Task: estimate the PBEsol+DMFT result for VFePtPd [No. 119].
Answer: long-time d-shell moment in the paramagnet (maximum over sites) 2.171 Bohr magnetons and maximum instantaneous local moment of a d shell 2.562 Bohr magnetons

Q: What does MACE-MPA-0 (machine-learned potential) give for V12Co3Pd [No. 202]?
A: The incompressibility is 160 GPa.

Task: estimate the HSE result for a Zn_Al center (site 1 of 2) in Al [No. 213] (1 in 40) (remark: doubtful).
Answer: N(E) within ~0.4 eV of EF 0.339 states/eV per atom

Q: What does r²SCAN give for a neutral N_i center in HfZr5C5 [No. 2] (33-atom cell)?
A: The largest displacement of a host atom is 0.114 Å.

Q: What does r²SCAN+D3(BJ) give for a 2D sheet of TeSe2 [No. 166] (1 layer)?
A: The cleaving energy is 0.3 J/m2.

Task: estimate the r²SCAN result for Cs2PdSe2 [No. 55].
Answer: incompressibility 28 GPa

Q: What does HSE give for the (100) BaLaSi2 surface [No. 63] (11.4 Å film)?
A: The calculated energy gap is 0.0 eV.

Task: estimate the r²SCAN result for the (11-20) surface of Ti2Mo3 [R-3m] (13.2 Å film).
Answer: mean nearest-neighbor separation 2.617 Å, film thickness t from the outermost nuclear positions 10.95 Å and minimum atomic pair distance r_min 2.552 Å

Task: estimate the TM result for a neutral Te_Zr center in a sheet of ZrTeS4 (36-atom cell, from the pure elements) (remark: doubtful: it includes the strain energy of another functional's geometry).
Answer: energy of formation 4.9 eV

Task: estimate the r²SCAN result for a Li_Zn center (site 3 of 3) in SrZn3 [No. 12] (1 in 27).
Answer: N(E) within ~0.4 eV of EF 0.458 states/eV per atom

Q: What does GGA-PBEsol give for YSc3Ge8 [C222]?
A: The volume per atom is 20 Å^3/atom.

Q: What does PET-MAD-S 1.6 (machine-learned potential) give for Y4BiTe3 [Cmmm]?
A: The E_form is -1.4 eV atom⁻¹.

Task: estimate the GGA-PBEsol result for a (100) film of HfPtPd2 (about 10 Å thick ({110} on the underlying tetragonal axes), with Ag for the outermost Pd).
Answer: N(E) within ~0.2 eV of EF 0.518 states/eV per atom

Task: estimate the GGA-PBEsol result for Ag substituting for Bi in Pt5GaBi [P4/mmm] (1 in 4).
Answer: N(E) within ~0.4 eV of EF 0.537 states/eV per atom

Q: What does PET-MAD-S 1.6 (machine-learned potential) give for ordered FrNa1.5Li0.5P [No. 6]?
A: The incompressibility is 18 GPa.

Task: estimate the r²SCAN+SOC result for the (110) ZrRuRhGa surface [No. 216] (4.4 Å film).
Answer: work function Φ 4.1 eV

Task: estimate the HSEsol result for a (110) film of MgSc3In2 (about 8 Å thick, with Al for the outermost In).
Answer: calculated energy gap 0.0 eV

Task: estimate the r²SCAN+SOC result for ZrB12 [No. 225].
Answer: N(E) within ~0.4 eV of EF 0.096 states/eV per atom

Task: estimate the optB88-vdW result for hexagonal WC [P-6m2].
Answer: N(E) within ~0.4 eV of EF 0.161 states/eV per atom

Task: estimate the BLYP result for La8PtAu2 [No. 12] (remark: doubtful: it includes the strain energy of another functional's geometry).
Answer: E_form -0.5 eV atom⁻¹

Task: estimate the GAM result for an Ir_Co center (3-fold site) in Rb5Co2O4 [No. 2] (1 in 8) (remark: doubtful: it includes the strain energy of another functional's geometry).
Answer: ΔE_sub 1.3 eV

Task: estimate the SevenNet-l3i5 (machine-learned potential) result for Mn2VS4 [C2/m].
Answer: E_form -0.7 eV atom⁻¹

Q: What does GGA-PBEsol give for TiPdNiAu [I-4m2]?
A: The N(E) within ~0.2 eV of EF is 0.397 states/eV per atom, the mean Fermi speed is 4.445 10⁵ m/s, the GH is 76.37 GPa, the E_VRH is 203.3 GPa, the stiffness matrix element C11 is 252.3 GPa and the stiffness matrix element C12 is 187.3 GPa.

Task: estimate the r²SCAN result for Ag14MnAu [No. 2].
Answer: N(E) within ~0.4 eV of EF 0.282 states/eV per atom, spin polarization ratio near the Fermi energy -10.66 %, largest atomic spin magnetic moment 4.476 Bohr magnetons and ΔH_mix relative to Ag7Au (C2/m) and Ag7Mn (C2/m) -10.71 meV atom⁻¹